Simulation summary

Within LDA, an atomically thin sheet of CdP₂SnS₆ (space group R3̄, no. 148) (N = 2 layers) (remark: doubtful: it includes the strain energy of another functional's geometry) is found to have a cleavage energy of 0.25 J/m². The point defect Si_N (next to 1 Ge and 3 Zn) in ZnGeN₂ (space group R3m, no. 160) (-0.8% biaxial strain in the (0001) plane (indexed on the ordered cell), 1 in 14) was studied in SevenNet-l3i5 (machine-learned potential), where its substitution energy equals 3.53 eV. cubic PtBi₂ was studied in r2SCAN, where its density of states within about 0.4 eV of the Fermi level equals 0.314 states/eV per atom. Within PBE0@PBE, the (112̄0) facet of magnesium zinc selenide MgZnSe₂ (space group P3m1, no. 156) (4.1 Å slab) is found to have a theoretical smallest direct gap of 4.552 eV.